crystal, symmetry, functional, result
tetragonal Mn2CoGe2, I4/mmm, DFT (r2SCAN), crystallographic density Dx 7.69 g cm⁻³; energy relative to competing phases 226 meV per atom; cohesive energy of the solid 3.77 eV per atom; density of states at the Fermi energy 0.44 per eV per atom
rhombohedral CoRhF6, R-3, DFT (r2SCAN), crystallographic density Dx 4.86 g cm⁻³; energy relative to competing phases -12 meV per atom; cohesive energy of the solid 3.92 eV per atom
orthorhombic LaMn2GeN, Cmcm, DFT (r2SCAN), crystallographic density Dx 6.69 g cm⁻³; energy relative to competing phases -105 meV per atom; cohesive energy of the solid 4.70 eV per atom
ThSnBr6, P-1, r2SCAN+rVV10, crystallographic density Dx 5.56 g cm⁻³; cohesive energy of the solid 3.88 eV per atom